DFT results

Q: What does rev-vdW-DF2 give for a 0°-aligned WS2/WS2 bilayer (bottom layer AbA, top layer BcB) (under a vertical pressure of 1 GPa, sites lettered from the bottom, anions in capitals) (remark: not checked against measurements)?
A: The calculated band-gap energy is 1.3 eV.

Task: estimate the HSE06 on r2SCAN+rVV10 geometries result for charge-compensated Al-doped tetragonal HfO2 (P42/nmc) with Al on 6.25% of cation sites and vacancies on 1.56% of O sites (clamped to the polar phase's (111) plane at +1% biaxial strain, in its own lowest orientation, one quasi-random Hf30Al2O63 cell) (remark: not checked against measurements; the tetragonal cell is distorted, and is tetragonal only on average).
Answer: calculated band-gap energy (counting any defect levels) 6.0 eV